DFT results

Q: What does r²SCAN give for Ag4Hg2Ge2Se3S5 (space group P1) (no spin)?
A: The average volume per atom is 24.3 Å^3/atom.